Computed values

Q: What does r²SCAN give for TeSO4 [No. 9]?
A: The electron density-of-states effective mass is 2.8 m_0, the effective density of states at the conduction band edge at 300 K is 1.1e+20 cm^-3, the energy distance from the lowest conduction band to the next is 0.03 eV, the mh* is 3.2 m_0, the hole DOS mass mdh is 5.2 m_0 and the 300 K effective density of valence-band states NV is 3e+20 cm^-3.

Task: estimate the r2SCAN+rVV10 result for Rb3PaS8 [No. 121].
Answer: electron density-of-states effective mass 16 m_0, effective density of states at the conduction band edge at 300 K 1.6e+21 cm^-3, energy distance from the lowest conduction band to the next 0.00 eV, mh* 1.6 m_0, hole DOS mass mdh 2.4 m_0 and 300 K effective density of valence-band states NV 9.4e+19 cm^-3

Q: What does r²SCAN give for Ag3HfF9 [No. 9]?
A: The electron density-of-states effective mass is 12 m_0, the effective density of states at the conduction band edge at 300 K is 1.1e+21 cm^-3, the energy difference from the first conduction band to the next with the same spin is 0.32 eV, the mh* is 12 m_0, the hole DOS mass mdh is 9.9 m_0 and the 300 K effective density of valence-band states NV is 7.8e+20 cm^-3.

Q: What does r2SCAN+rVV10 give for C12H12N8NiO [No. 2]?
A: The electron density-of-states effective mass is 6.7 m_0, the effective density of states at the conduction band edge at 300 K is 4.4e+20 cm^-3, the energy difference from the first conduction band to the next with the same spin is 0.14 eV, the ΔE from CBM to opposite-spin CBM is 0.32 eV, the hole DOS mass mdh is 17 m_0 and the 300 K effective density of valence-band states NV is 1.8e+21 cm^-3.

Task: estimate the r2SCAN+rVV10 result for KHC5O4S2 [P21/c].
Answer: electron density-of-states effective mass 5.6 m_0, effective density of states at the conduction band edge at 300 K 3.3e+20 cm^-3, energy distance from the lowest conduction band to the next 0.00 eV, mh* 13 m_0, hole DOS mass mdh 10 m_0 and 300 K effective density of valence-band states NV 8e+20 cm^-3

Task: estimate the r2SCAN+rVV10 result for LiBaAs [No. 187].
Answer: electron density-of-states effective mass 0.29 m_0, effective density of states at the conduction band edge at 300 K 4e+18 cm^-3, energy distance from the lowest conduction band to the next 1.62 eV, mh* 0.28 m_0, hole DOS mass mdh 0.57 m_0 and 300 K effective density of valence-band states NV 1.1e+19 cm^-3

Task: estimate the r2SCAN+rVV10 result for NaCu2ZrCl8 [No. 2].
Answer: electron density-of-states effective mass 2.7 m_0, effective density of states at the conduction band edge at 300 K 1.1e+20 cm^-3, energy difference from the first conduction band to the next with the same spin 2.04 eV, ΔE from CBM to opposite-spin CBM 2.01 eV, mh* 7.8 m_0 and hole DOS mass mdh 4.4 m_0

Task: estimate the r²SCAN result for LaAc2NpO8 [P2/m].
Answer: electron density-of-states effective mass 11 m_0, effective density of states at the conduction band edge at 300 K 9.2e+20 cm^-3, energy distance from the lowest conduction band to the next 0.51 eV, mh* 2.0 m_0, hole DOS mass mdh 4.8 m_0 and 300 K effective density of valence-band states NV 2.6e+20 cm^-3

Task: estimate the r2SCAN+rVV10 result for Ba5CaTe6 [No. 12].
Answer: electron density-of-states effective mass 0.97 m_0, effective density of states at the conduction band edge at 300 K 2.4e+19 cm^-3, energy distance from the lowest conduction band to the next 0.36 eV, mh* 0.67 m_0, hole DOS mass mdh 1.4 m_0 and 300 K effective density of valence-band states NV 4e+19 cm^-3

Task: estimate the r²SCAN result for HP2-silicon disulfide [No. 14].
Answer: electron density-of-states effective mass 1.8 m_0, effective density of states at the conduction band edge at 300 K 6e+19 cm^-3, energy distance from the lowest conduction band to the next 0.00 eV, mh* 4.0 m_0, hole DOS mass mdh 6.7 m_0 and 300 K effective density of valence-band states NV 4.3e+20 cm^-3

Task: estimate the r²SCAN result for BaLaAgO3 [No. 11].
Answer: electron density-of-states effective mass 1.1 m_0, effective density of states at the conduction band edge at 300 K 3e+19 cm^-3, energy distance from the lowest conduction band to the next 0.25 eV, mh* 2.9 m_0, hole DOS mass mdh 8.1 m_0 and 300 K effective density of valence-band states NV 5.8e+20 cm^-3

Q: What does r²SCAN give for Tb2GeTaN5 [Cmc21]?
A: The electron density-of-states effective mass is 0.50 m_0, the effective density of states at the conduction band edge at 300 K is 8.8e+18 cm^-3, the energy distance from the lowest conduction band to the next is 1.08 eV, the mh* is 0.89 m_0, the hole DOS mass mdh is 0.92 m_0 and the 300 K effective density of valence-band states NV is 2.2e+19 cm^-3.